When an O atom (bonded to 3 In and 1 Zn; 3.80 Å from the defect) at an O vacancy holding one H (charge -1; as H on metal; the missing O was bonded to 2 In and 1 Ga; nearest metals Ga at 1.7 Å, In at 1.8 Å, In at 2.2 Å, Ga at 3.3 Å and Zn at 3.5 Å) in a-InGaZnO$_4$ model prepared by cooling at 3 K/ps is calculated with r²SCAN (remark: such values missed their lab check; a learned potential made the glass; it may ionize in a larger cell; metals trap two of the electrons, and in HSE06 such forms are almost never as stable as charge +1), the ¹⁷O quadrupolar coupling constant C_Q is -1.71 MHz and the electric field gradient asymmetry parameter is 0.54.